Simulation summary

Crystal, Case, Theory, Remark, Relative energy of the final state (zero = neutral passivated site alone + H₂ gas) [eV]
"an As dangling bond (backed by one Al, one Ga and one In) near the interface of Al2O3 on As-terminated In0.5Ga0.5As(001)", "1.1 Å into the In0.5Ga0.5As from interface 1, the upper As-terminated (001) face of In0.5Ga0.5As against Al2O3, total charge 0, reaction: As-H + H′2 → As-H′ + HH′", RPBE, one path at one site in one model; an end point may not be fully relaxed; the path dips below its end; not checked against measurements, 0.90
O dangling bond (backed by one Si) near the interface of SiO₂ on Si₀.₅Ge₀.₅(001) strained to Si, "5.3 Å into the amorphous SiO2 from interface 1, total charge 0, reaction: O-H + H′2 → O-H′ + HH′", r²SCAN, one path at one site in one model; the products have a lower arrangement; the same calculation in HSE06 missed its lab check, 0.06